According to rev-vdW-DF2, Sn2PtWS3Se5 [No. 6] (remark: doubtful: it includes the strain energy of another functional's geometry) has a mixing energy relative to Sn2Pt2S3Se5 and Sn2W2S3Se5 in the Pm structure of 43.34 meV/atom.